With PBEsol, we obtain for InGaN2 (P3m1) a Debye characteristic temperature from elastic data of 461.4 K.